Simulation summary

* CrNiMo2B2 (chromium nickel molybdenum boride) (Pnc2): PET-OMat-S (machine-learned potential) VRH shear modulus G 119.8 GPa, polycrystalline Young's modulus (Hill) 311.2 GPa, highest zone-center phonon frequency of the computed cell 622.5 1/cm, mixing enthalpy with respect to P4/nbm CrMoB and P4/nbm NiMoB 47.67 meV per atom, Poisson's ratio from the Hill-averaged bulk and shear moduli 0.299, polycrystalline longitudinal sound velocity 7.061 km s⁻¹
* TiNi8 (I4/mmm): SevenNet-0 (machine-learned potential) VRH shear modulus G 74.92 GPa, polycrystalline Young's modulus (Hill) 200.0 GPa, C11 326.1 GPa, C12 103.5 GPa, C13 171.1 GPa, C33 270.4 GPa
* Be6SeS5 (P31m): PET-OMat-S+D3(BJ) (machine-learned potential) VRH shear modulus G 19.93 GPa, polycrystalline Young's modulus (Hill) 50.96 GPa, highest zone-center phonon frequency of the computed cell 633.7 1/cm, mixing enthalpy with respect to P-3m1 BeSe and P-3m1 BeS 2.833 meV per atom, Poisson's ratio from the Hill-averaged bulk and shear moduli 0.278
* CuAgAl12 intermetallic (C2/m): PET-OMAD-S (machine-learned potential) VRH shear modulus G 37.02 GPa, polycrystalline Young's modulus (Hill) 96.83 GPa, highest zone-center phonon frequency of the computed cell 325.8 1/cm, mixing enthalpy with respect to R-3m AgAl6 and R-3m CuAl6 4.036 meV per atom, Poisson's ratio from the Hill-averaged bulk and shear moduli 0.308, polycrystalline longitudinal sound velocity 5.983 km s⁻¹
* CuAg3Cd2I8 (copper silver cadmium iodide) (C2): PET-OMat-S (machine-learned potential) VRH shear modulus G 5.64 GPa, polycrystalline Young's modulus (Hill) 14.55 GPa, highest zone-center phonon frequency of the computed cell 136.5 1/cm, mixing enthalpy with respect to I-42m Ag2CdI4 and I-42m Cu2CdI4 2.199 meV per atom, Poisson's ratio from the Hill-averaged bulk and shear moduli 0.291, polycrystalline longitudinal sound velocity 1.959 km s⁻¹
* CaZn4Al2 intermetallic (I4/mmm): MACE-MPA-0 (machine-learned potential) VRH shear modulus G 16.70 GPa, polycrystalline Young's modulus (Hill) 45.40 GPa, C11 76.32 GPa, C12 47.72 GPa, C13 31.70 GPa, C33 109.9 GPa
* TaMoN (R3m): MACE-MPA-0 (machine-learned potential) VRH shear modulus G 50.98 GPa, polycrystalline Young's modulus (Hill) 143.2 GPa, C11 344.8 GPa, C12 197.3 GPa, C13 200.4 GPa, C33 368.7 GPa
* Al4P2BiAs (I-4): HSE06 VRH shear modulus G 42.42 GPa, polycrystalline Young's modulus (Hill) 106.6 GPa, mixing enthalpy with respect to I-42d Al2PBi and I-42d Al2PAs 24.12 meV per atom, Poisson's ratio from the Hill-averaged bulk and shear moduli 0.256, polycrystalline longitudinal sound velocity 5.674 km s⁻¹, polycrystalline transverse sound velocity 3.249 km s⁻¹
* SrAgZn2In intermetallic (Imm2): SevenNet-0 (machine-learned potential) VRH shear modulus G 9.52 GPa, polycrystalline Young's modulus (Hill) 26.66 GPa, Poisson's ratio from the Hill-averaged bulk and shear moduli 0.400, polycrystalline longitudinal sound velocity 3.029 km s⁻¹, polycrystalline transverse sound velocity 1.239 km s⁻¹, Θ_D (elastic) 145.6 K
* CaPbCu2As2F2 (Imma): PET-MAD-S 1.6 (machine-learned potential) VRH shear modulus G 19.42 GPa, polycrystalline Young's modulus (Hill) 52.60 GPa, highest zone-center phonon frequency of the computed cell 365.6 1/cm, mixing enthalpy with respect to P4/nmm CaCuAsF and P4/nmm PbCuAsF -1.997 meV per atom, Poisson's ratio from the Hill-averaged bulk and shear moduli 0.354, polycrystalline longitudinal sound velocity 3.592 km s⁻¹
* Ca3Ag3As2P (P-62m): LDA VRH shear modulus G 47.47 GPa, polycrystalline Young's modulus (Hill) 118.9 GPa, C11 141.9 GPa, C12 49.63 GPa, C13 49.50 GPa, C33 139.4 GPa
* Ca4Pt2Pd intermetallic (R-3m): PET-OMat-S (machine-learned potential) VRH shear modulus G 21.81 GPa, polycrystalline Young's modulus (Hill) 57.44 GPa, C11 80.27 GPa, C12 40.65 GPa, C13 38.07 GPa, C33 77.31 GPa